Calculated properties

Crystal, Symmetry, System, experiment, Method, Remark, Result
Mn2NiPt6, Fmmm, -, -, SOGGA, not the ground state, "near-Fermi-level density of states (DOS, window half-width ≈ 0.2 eV) 0.936 states/eV per atom; degree of spin polarisation around E_F 41.84 %; highest spin magnetic moment among all atomic sites 3.335 μB"
As4Ga8P3Sb, Pm, "substitutional Sn impurity at the As site (site 2 of 4), 1 in every 8 substituted", -, LDA, doubtful: it includes the strain energy of another functional's geometry, ΔE_sub 1.39 eV
germanium telluride, R-3m, "free-standing 2D crystal, 1-layer", -, HSE06, -, valence band maximum below the vacuum level 4.55 eV
A15 Cr3Ge, -, "substitutional Ga impurity at the Cr site, 1 in every 24 substituted", -, r²SCAN, -, length of lattice vector a 4.564 Å; average of the 14 shortest interatomic distances from the doping site 2.680 Å; relative variation of the volume per atom 1.137 %
(110)-oriented Cu3InO2 surface, Cmce, film thickness 6.9 Å, -, PBEsol, -, mean nearest-neighbour (NN) spacing 1.932 Å; distance between the top and bottom atomic planes of the slab 4.764 Å; closest atom–atom distance 1.836 Å
Hf3S2SeTe3, -, "neutral Se antisite on the Te site in a sheet, 36-atom host supercell", -, HSE06, -, calculated largest eigenvalue gap in the neighborhood of the Fermi level 0.653 eV; calculated E_gap (HOMO-LUMO) 0.653 eV
As9In8Lu, Cm, middle one of the dopant pairs, -, rev-vdW-DF2, doubtful: it includes the strain energy of another functional's geometry, pair interaction energy E_int (negative values indicate attraction) -0.032 eV
(100)-oriented ClMoO5PRb surface, P4/nmm, film thickness 6.5 Å, -, r²SCAN, -, highest spin magnetic moment among all atomic sites 0.885 μB
BaNiO5Y2, Immm, -, -, r2SCAN+rVV10, not the ground state; doubtful: it includes the strain energy of another functional's geometry, enthalpy of formation -3.12 eV/atom
AgO2Tl, R-3m, -, -, LDA, -, "near-Fermi-level density of states (DOS, window half-width ≈ 0.2 eV) 0.252 states/eV per atom; mean Fermi speed 2.439 10⁵ m/s"
(110)-oriented In2SSn surface, I-42d, film thickness 6.6 Å, -, r²SCAN, -, valence band maximum below the vacuum level 4.55 eV
(100)-oriented HgS2Zr surface, C2/c, film thickness 9.3 Å, -, BLYP, -, calculated band gap 0.00 eV
AsCd2GeP3Si, P1, -, -, WC, doubtful: it includes the strain energy of another functional's geometry, enthalpy of formation -0.13 eV/atom
S5SeTa2W, Cm, -, -, LDA, doubtful: it includes the strain energy of another functional's geometry, enthalpy of formation -1.13 eV/atom
AgGaSe4Zn2, I-42m, "substitutional Pb impurity at the Ga site, 1 in every 4 substituted", -, r²SCAN, -, length of lattice vector a 5.837 Å; cell length c 11.50 Å; average of the 4 shortest interatomic distances from the doping site 2.772 Å; relative variation of the volume per atom 2.994 %
Sc3TiIr4, P4/mmm, "(110) surface, 4.4 Å film", -, r2SCAN+SOC, -, WF 3.98 eV
Bi2CaS4, -, "neutral S-site vacancy (6-fold site) in a sheet, 28-atom host supercell", -, HISS, doubtful, EA 5.21 eV
La3O6Y, R-3, -, -, HSE06, -, length of lattice vector a 10.11 Å; cell length c 11.77 Å
S5SeTeZn7, R3m, "neutral Zn-site vacancy (site 6 of 7), relative to the pure elements, supercell of 42 atoms", -, PBEsol, -, defect formation energy 3.36 eV
(001)-oriented Ag5AuY6 surface, P2/m, film thickness 7.6 Å, -, PBEsol, doubtful, "near-Fermi-level density of states (DOS, window half-width ≈ 0.2 eV) 1.028 states/eV per atom"
CdMg2O5Zn2, Imm2, "substitutional Cu impurity at the Zn site (site 1 of 2), 1 in every 10 substituted", -, r2SCAN+rVV10, -, total spin magnetic moment of the cell 1 μB; highest spin magnetic moment among all atomic sites 0.677 μB
Mo2S5Se3Sn2, Cm, "free-standing 2D crystal, 1-layer", -, r2SCAN+D3(BJ), -, energy of cleavage 0.37 J/m²
germanium disulfide, I-42d, -, "GeS2 (amorphous): optical gap = 3.07 eV (298 K, Tauc gap)", AM05, -, calculated largest eigenvalue gap in the neighborhood of the Fermi level 2.545 eV; calculated E_gap (HOMO-LUMO) 2.545 eV
Al3IrTa2, P63/mmc, "neutral Ir-site vacancy, relative to the pure elements, supercell of 36 atoms", -, rev-vdW-DF2, doubtful: it includes the strain energy of another functional's geometry, defect formation energy 3.09 eV